First-principles data

formula  space group  case  functional  remark  result  expt.
Ti4C3N  Pm-3m  -  MACE-MPA-0 (machine-learned potential)  without LO-TO splitting  top zone-centre optical mode 602 1/cm  -
tetragonal Rb₅Fe₂NiO₆  I4̄2d, no. 122  -  PBE+U  -  ΔEf -1.41 eV atom⁻¹  -
molybdenum trisulphide (MoS₃)  -  freestanding sheet, biaxially strained in plane by +1%  HSE06  -  calculated minimum direct band gap 1.394 eV  -
NbO2  R3m  -  PBE+D3(BJ)  -  density 5.635 g/cm³; average nearest-neighbor distance 2.075 Å; cell parameter a 2.964 Å; c-axis length 14.52 Å; mean O-site bond distance (CN = 3) 2.075 Å  NbO2 (tetragonal, I41/a): density = 5.9 g/cm³ (theoretical density)
monoclinic ordered Ge₀.₅Si₀.₅O₂  C2, no. 5  +1.5% biaxial strain parallel to (001)  PBEsol  -  me* 0.65 m₀  -
monoclinic MoSn₂S₆  C2/m, no. 12  -2.4% biaxial strain parallel to (001)  LDA  doubtful: the run may have ended in a false, metastable or unconverged electronic or spin state  net spin moment 0.05 μ_B/atom  -
wurtzite GaN  P63mc  +1.5% biaxial strain in the (11-20) plane  GFN1-xTB (tight binding)  -  softest optical mode frequency at q = 0 (negative if unstable) 97.98 1/cm  -
CuAg2Sn  Fm-3m  on the lattice of LiAg2Sn  revTPSS  -  electronic DOS in a window of about ±0.2 eV centered on the Fermi energy 0.220 states/eV per atom; Fermi-surface average of vF 11.84 10⁵ m/s  -